Simulation summary

According to r2SCAN molecular dynamics, the recoil ejection of SiCl3 from the surface of low-quartz SiO2(0001) slab, 9.7 geminal silanols per nm², after OH → Cl exchange at 9.7 per nm² (SiCl3 launched as a whole with 15.58 eV along the outward normal, its Si having 1 bond to surface O and lying 1.94 Å below the outermost atom, 1.44 nm² surface cell, T = 0 K, single trajectory) has an increase in potential energy at t = 218.84 fs of 8.42 eV, an increase in potential energy at t = 269.05 fs of 9.79 eV, an increase in potential energy at t = 317.05 fs of 8.92 eV, an increase in potential energy at t = 364.71 fs of 8.10 eV and an increase in potential energy at t = 409.71 fs of 8.76 eV.

At the r2SCAN molecular dynamics level, the recoil ejection of W from the surface of initially bare W(110), then modified (added H: 21.2 per nm²) (kick along the outward normal to the W atom, which has 10 W-W and 4 W-H bonds to the surface and lies 1.21 Å below the highest atom, 0.85 nm² cell at 0 K, one trajectory after a recoil of 10.82 eV) shows an increase in potential energy at t = 216.29 fs of 10.09 eV, an increase in potential energy at t = 308.64 fs of 9.11 eV, an increase in potential energy at t = 387.36 fs of 9.42 eV and an increase in potential energy at t = 468.47 fs of 8.52 eV.

According to r2SCAN molecular dynamics, the recoil ejection of NH4 from the surface of aminated monoclinic HfO2(001), with 3.8 bridging NH2 and 3.8 bridging OH per nm², then modified (added HCl: 5.7 per nm²) (kick along the outward normal to the group NH4 as a whole, which has no covalent bonds to the surface and whose N lies 0.54 Å below the highest atom, 1.06 nm² cell at 0 K, one trajectory after a recoil of 1.122 eV) (remark: may be off, as the trajectory didn't conserve energy well) has an increase in potential energy at t = 14.8 fs of 0.13 eV, an increase in potential energy at t = 31.3 fs of 0.30 eV, an increase in potential energy at t = 50.8 fs of 0.48 eV, an increase in potential energy at t = 74.8 fs of 0.56 eV, an increase in potential energy at t = 104.8 fs of 0.74 eV and an increase in potential energy at t = 136.3 fs of 0.79 eV.

At the r2SCAN molecular dynamics level, one impact of a neutral 25 eV Ne atom on dimerized Si(100) (2×1) with a single H chemisorbed on every dimer atom (normal incidence, impact parameter 1.92 Å to Si (1.2 Å below the top) and 0.14 Å to another Si (2.5 Å below the top), slab at 0 K, depths below the host's highest atom, negative above it) (remark: one trajectory, not a mean) shows an increase in potential energy at t = 27.1 fs of 16.02 eV, an increase in potential energy at t = 35.1 fs of 8.49 eV, an increase in potential energy at t = 69.8 fs of 15.39 eV, an increase in potential energy at t = 105 fs of 17.45 eV, an increase in potential energy at t = 140.2 fs of 17.61 eV and an increase in potential energy at t = 175.4 fs of 13.19 eV.